{"compound": "monoclinic AgIBr2", "space_group": "C2/m, No. 12", "system": "Cd_Ag, substituted fraction x = 1/8", "method": "r2SCAN", "cell length a [Å]": 7.498, "b-axis length [Å]": 4.211, "length of lattice vector c [Å]": 8.108, "average distance from the dopant site to its 6 nearest neighbors [Å]": 2.823, "change in cell volume per atom [%]": 0.284}
{"compound": "stannite CCdTS", "system": "Mo_Sn, substituted fraction x = 1/5", "method": "r2SCAN", "cell length a [Å]": 5.572, "length of lattice vector c [Å]": 10.82, "average distance from the dopant site to its 4 nearest neighbors [Å]": 2.320, "change in cell volume per atom [%]": -0.952}